At the r²SCAN ΔSCF level, a Ga atom (neighbours O at 1.81, 1.82, 1.85 and 1.88 Å; nearest metal Ga at 2.93 Å) in amorphous oxide with a metal composition of In:Ga:Zn = 3:2:1 (defect-free quenched configuration #4) (remark: not checked against measurements; a learned potential made the glass) shows a core-level Ga 2p binding-energy shift (relative to its element's mean in the defect-free film) of -0.04 eV.
At the r²SCAN+rVV10 level, hydroxylated monoclinic HfO2(001) (7.6 bridging OH per nm²) with adsorbed Cl2 (molecular adsorption, coverage 0.95 nm⁻²) shows a deformation energy of the surface of 0.09 eV, a deformation energy of the adsorbate of 0.06 eV, an interaction energy of the deformed adsorbate and surface of -0.77 eV, a nonlocal dispersion term of the adsorption energy of -0.22 eV, a zero-point energy change on adsorption of 0.03 eV and a highest harmonic wavenumber of the adsorbate of 416 cm-1.
According to LAK + Landauer transport, O at the Σ5 (310)[001] symmetric tilt grain boundary in bcc W (interstitial dopant, areal concentration 3.15×10¹⁸ m⁻²) (remark: the same calculation in r2SCAN missed its lab check on pure metals' clean boundaries; the solute changed the boundary's structure; may not be converged) has a specific resistance added to the clean boundary's of 0.41 fΩ m², a specific resistance of 1.70 fΩ m², a mean electron reflection probability of 56.6 % and a Landauer conductance per area of 0.3328 ×10¹⁵ S/m².
According to transition-state theory on r²SCAN+rVV10, the etch step (*N)(*O)2Si(NH2) + HCl(g) → (*N)(*O)2SiCl + NH3(g) (HCl replacing NH2) on amorphous Si2N2O surface with 1.7 NH2/nm², 3.4 OH/nm² and 3.4 NH/nm² (reacting Si: initial d(Si-O) = 1.63, 1.64 Å, d(Si-N) = 1.71, 1.72 Å, 1.71 Å bond broken, 1.18 nm² supercell) (remark: this method missed its lab check on barriers; a higher saddle may lie on the way; its edge-sharing tetrahedra may be unusually reactive; one patch of a glass that a learned potential made; one site of one small amorphous model; the saddle covers only a later part of the step; the surface is metastable, as it has a lower form) has a log10 of the rate of crossing the barrier in s⁻¹ (from the gas at 1 Torr, per free site, 250 °C) of 1.8 and a log10 of the rate of crossing the barrier in s⁻¹ (from the gas at 1 Torr, per free site, 600 °C) of 1.9.
According to harmonic transition-state theory on r²SCAN+rVV10//rev-vdW-DF2, the reaction Rh(MeCp)(chd)* → Rh(chd)* + (MeCp)* on Rh(111) precovered with 10.2 H per nm² (1.57 nm² cell, chd: 1,3-cyclohexadiene) (remark: the same calculation in rev-vdW-DF2 missed its lab check on clean surfaces' barriers; the path may rise further; any barrier to entering the layer is left out; only an estimate, as no saddle converged; the slab's lower magnetic state isn't used; may be too fast, as any rise to the separated fragments isn't counted) has a log10 of the reaction probability per collision from the gas (300 °C, if the layer doesn't block it) of 0.0.
At the HSE06 on r²SCAN geometries level, an O atom (bonded to 3 In and 1 Ga; 3.08 Å from the defect) at an O vacancy with one H 2.2 Å away (charge -1; as H on metal; the missing O was bonded to 1 In, 1 Ga and 2 Zn; the metals nearest to the vacant site are Ga at 1.7 Å, Zn at 1.8 Å, Zn at 2.3 Å, In at 2.4 Å and Zn at 2.9 Å) in non-crystalline InGaZnO4 formed by cooling at 3 kelvin per picosecond (remark: such values missed their lab check; a learned potential made the glass; metals trap two of the electrons, and in HSE06 such forms are almost never as stable as charge +1) shows a quadrupole coupling C_Q of ¹⁷O of -1.68 MHz.
According to r²SCAN on HSE06 geometries, a chromium substitutional on magnesium in rock-salt magnesium monoxide (charge 0, spin 2, about D4h symmetry, nucleus: Mg with 6 O at 2.05 to 2.11 Å, 4.23 Å from the atom with the most spin, mean of 4 alike) has a quadrupole coupling eQVzz/h of ²⁵Mg of -3.17 MHz and a net spin on the atom (in its Voronoi cell) of 0.004 electrons.
At the RPBE level, a 6-atom Mn cluster on Mo(110) (lowest form found, unreacted with the surface) (remark: the same calculation in r2SCAN+rVV10 missed its lab check) shows a binding energy per atom against isolated adatoms (positive if bound) of 0.30 eV, an energy to detach one atom as an isolated adatom of 0.46 eV, a binding energy per atom against free atoms (positive if bound) of 3.15 eV, an energy to split into adsorbed clusters of 4 and 2 atoms of 0.63 eV and an energy to split into adsorbed clusters of 3 and 3 atoms of 0.71 eV.
According to PBEsol on r²SCAN+rVV10 geometries, a polar Pca2_1 Hf0.5Zr0.5O2(001) slab between the Ti faces of two TiN(111) electrodes shorted together (8 cation planes thick, ordered alloy, rock-salt TiN strained to fit the film, abrupt single-domain model, polarization counted from cubic fluorite, with Y in place of all the outermost cations and 1/2 O removed for each outermost cation at its top interface, polarized toward the top interface) (remark: the same calculation in HSE06 missed its lab check) has an electron barrier (interface that the polarization points away from) of 0.68 eV, an electron barrier (interface that the polarization points toward) of 0.45 eV, a hole barrier (interface that the polarization points away from) of 3.34 eV and a hole barrier (interface that the polarization points toward) of 3.58 eV.
According to rev-vdW-DF2, the band of the Hf-N stretch of N bonded to two C and Hf (mixed with the rock of CH3 bonded to N; one mode per cell) at the reacting site after the step Hf(NMe2)4 → Hf(NMe2)3* + NMe2* on bare Ir(111) (1.0 nm² cell) (remark: not checked against measurements; the product may have lower forms) has an infrared intensity (per cell, field normal to the surface) of 5.7 km/mol.
At the r²SCAN+rVV10 level, the reaction Si-CH3 + CH3OH → Si-OCH3 + CH4 of one molecule with one Si-CH3 bond in Si40C44H60 model of a-SiC:H at 42 at% H (at one 1.85 Å bond picked for a low transition state, with the attacked Si bonded to 4 C, and the leaving C to 3 H and 1 Si at angles of 105°, 111° and 116° to the bond, with the molecule beside it, before it reacts) (remark: the glass is a bond-switching model) shows a distance from the attacked Si to the leaving C of 1.85 Å, a distance from the attacked Si to the molecule's O of 3.60 Å, a distance from the molecule's O to the transferred H of 0.97 Å and a distance from the leaving C to the transferred H of 3.88 Å.
According to DD-PBE0, H_i in a-In-Sn-Zn-O (In:Sn:Zn = 1:1:1) (model 3 (150 atoms/cell), Fermi level at EC, reservoir ½H2) (remark: a learned potential made the glass; not checked against measurements) has a formation energy at the most stable site (charge +1) of -0.95 eV and a formation energy at the most stable site (charge -1, counting only the hydride at -1) of 0.65 eV.
At the r²SCAN level, diffusion of interstitial oxygen in Mo2C (molybdenum hemicarbide) (No. 60) (O at the maximum of the energy profile for [001] diffusion, with 4 Mo and 2 C as neighbors) shows a Bader charge of O of -1.19 e and a Bader volume of O of 8.6 Å³.
At the r²SCAN level, a lanthanum substitutional on aluminum in AlSc (No. 221) (element-rich limits at μi = μi(pure element) or where a vacancy formation energy reaches zero, other compounds neglected) (remark: not checked against measurements; may not be converged with the cell's size) shows a solution energy (Sc-rich, La from bulk La) of 1.82 eV and a solution energy (Al-rich, La from bulk La) of 2.80 eV.
According to PBEsol on rescaled r²SCAN geometries, a pair of substitutional nickel (replacing copper) and interstitial nitrogen atoms in Cu (copper) (No. 225) (supercell, N_sites = 108) (remark: not checked against measurements; only an order of magnitude, with no vibrational entropy) has a log10 of the equilibrium pairing constant (the pairs' concentration over the product of the lone atoms', all per host atom, in dilute solution at 100 °C) of 5.6 and a log10 of the equilibrium pairing constant (the pairs' concentration over the product of the lone atoms', all per host atom, in dilute solution at 400 °C) of 3.4.
At the r²SCAN+rVV10 level, the band of the antisymmetric Si-N stretch of N bonded to three Si (mixed with the skeletal bend at Si bonded to four N; the lower in wavenumber of 2 such; one mode per cell) at the reacting site after the step SiMe3(NMe2) → SiMe3* + NMe2* on pristine β-Si3N4(0001) (supercell cross-section 1.5 nm²) (remark: not checked against measurements; the product may have lower forms) shows an infrared intensity (per cell, field normal to the surface) of 76 km/mol.